As3 Bi1 S6 (space group P21/m, No. 11) by HSE06 + SOC -> 600 K conductivity-to-relaxation-time ratio (undoped) 5.1e-05 ×10¹⁸ per Ω m s, 900 K conductivity-to-relaxation-time ratio (undoped) 0.0046 ×10¹⁸ per Ω m s
tantalum oxynitride (TaON) (space group C2/m, No. 12), at a temperature of 600 K by r2SCAN meta-GGA -> third- to second-order force ratio F_3/F_2 in percent at classical thermal displacements 18, percentage share of four-phonon interactions in the scattering of heat-conducting phonons 12, tunnelling contribution as a percentage of thermal conductivity 15